Q: What does WC give for anti-CdI2-type Ta2C (+1% biaxial strain in the (0001) plane)?
A: The N(E) within ~0.2 eV of E_F is 0.242 states/eV per atom.

Task: estimate the PW91 result for Ti2PtNiSi4 (Pm) (+1.6% biaxial strain in the (001) plane, other dimensions held).
Answer: N(E) within ~0.2 eV of E_F 0.403 states/eV per atom